DFT results

Q: What does r2SCAN molecular dynamics give for one impact of a neutral 50 eV Xe atom on HfO2(-111) (monoclinic, clean surface) (normal incidence, impact line 0.80 Å from an O atom 1.2 Å below the top and 1.59 Å from a Hf atom 1.2 Å below the top, slab at 0 K) (remark: one trajectory, not a mean)?
A: The total kinetic energy of the atoms remaining at the end of the 573 fs trajectory is 8.19 eV, the potential energy change at the end of the simulation (573 fs) is 15.88 eV and the cumulative energy removed by heat-bath damping at the end of the run (t = 573 fs) is 23.58 eV.

Q: What does r2SCAN molecular dynamics give for one impact of a neutral 25 eV H atom on W(110) without adsorbates (normal incidence, impact line 0.87 Å from a top W atom and 0.84 Å from another W atom 2.1 Å below the top, slab at 0 K) (remark: one trajectory, not a mean; leaves out the loss to the electrons, which may be larger)?
A: The total kinetic energy of the atoms remaining at the end of the 56 fs trajectory is 0.84 eV, the potential energy change at the end of the simulation (56 fs) is 1.07 eV and the cumulative energy removed by heat-bath damping at the end of the run (t = 56 fs) is 0.01 eV.